First-principles data

LaScMo10 (I4/mmm) by LDA → computed Eg 0.00 eV
LaCo₂Ge₂ (I4/mmm, tetragonal) by optB88-vdW → computed Eg 0.00 eV